{"formula": "K2In2AsP", "sg": "P-1", "xc": "DD-RSH-CAM", "calculated energy gap [eV]": 1.09}
{"formula": "GaAlSb2", "sg": "C222", "case": "neutral Al vacancy defect (site 1 of 2), periodic cell with 24 atoms", "xc": "HSE06", "calculated largest Eg near the Fermi energy [eV]": 0.820, "calculated occupied-unoccupied gap [eV]": 0.000}